Within r2SCAN+rVV10, a free-standing (101) film of 6 cation layers cut from tetragonal (P42/nmc) ZrO2 (indexed on a 3.6 × 3.6 × 5.2 Å cell, bare, doped with 1 Al for Zr and 1 F for O per 45 Å² cell, dopants in the middle layers) (remark: not checked against measurements) is found to have an average effective coordination number (ECN) of aluminum atoms of 4.5, a mean Al bond distance of 1.850 Å, a mean net atomic charge of Al from Bader analysis of 2.51 e, an average number of cations bonded to F of 3, a mean F bond distance of 2.330 Å and a mean net atomic charge of F from Bader analysis of -0.88 e.